Calculated properties

formula	space group	functional	remark	heat of formation [eV atom⁻¹]
trigonal MgBeSbH	#156	r2SCAN meta-GGA	-	-0.08
monoclinic AlSn3C3N	#6	r2SCAN meta-GGA	-	0.29
AgSbSn	Amm2	HSE06 hybrid DFT	doubtful: it includes the strain energy of another functional's geometry	0.12
NaRhF6	R-3	DFT-LDA	doubtful: it includes the strain energy of another functional's geometry	-1.98
rhombohedral NaInS2	#166	DFT (PBEsol)	-	-0.91
cubic CuAg7P4	#215	r2SCAN meta-GGA	-	0.16
orthorhombic Cd4SeTe3	#38	MS2	doubtful: it includes the strain energy of another functional's geometry	-0.43
BaMgS2O8	R-3	SCAN+rVV10	-	-2.44
AuInTe2	I-42d	PET-OMat-S (machine-learned potential)	-	-0.25
rhombohedral Ti2W3	#166	SevenNet-0 (machine-learned potential)	-	-0.28
monoclinic Ba2O8IBr3	#5	DFT (PBEsol)	-	-0.95
rhombohedral MgS2O6	#146	HSE06+D3(BJ)	-	-1.66
orthorhombic Fe3PtPd2	#65	MACE-MPA-0 (machine-learned potential)	-	-0.12
tetragonal Al5As3Sb2	#119	DFT (PBEsol)	-	-0.28
tetragonal Ga6P3As2Sb	#115	DFT (PBEsol)	-	-0.30
YSc4InN6	P3m1	r2SCAN+D3(BJ)-ATM	doubtful: it includes the strain energy of another functional's geometry	-1.80
hexagonal NaZnAs	#194	WC	-	-0.39
rhombohedral Ti2TaMo2	#166	r2SCAN meta-GGA	-	-0.14
tetragonal Al4NiZn3	#123	DFT (PBEsol)	-	-0.13
tetragonal PtCd	#129	r2SCAN meta-GGA	-	-0.17
tetragonal Mg4Mn4Si3Ge	#107	r2SCAN meta-GGA	not the ground state	-0.23
orthorhombic MgZn2S3	#36	r2SCAN-L	doubtful: it includes the strain energy of another functional's geometry	-1.16
BaMnGa2Ge	P4/mmm	N12	-	-0.43
Hf3TeSe	Cmcm	r2SCAN+D3(BJ)	-	-0.89
CaMgLi	I4mm	DFT (PBEsol)	-	-0.04
TiOsIn2	F-43m	LAK	-	0.08
monoclinic Ru2PtCuAl2	#5	r2SCAN+rVV10	-	-0.38
tetragonal Ti2WIn	#123	TM	-	-0.22
orthorhombic SnGe2	#44	DFT (PBEsol)	-	0.03
cubic Rh3Au	#221	r2SCAN meta-GGA	-	0.18
TiTa2WN4	P3m1	DFT (PBEsol)	-	-1.22
tetragonal ZrGeTe	#129	DFT-LDA	doubtful: it includes the strain energy of another functional's geometry	-0.89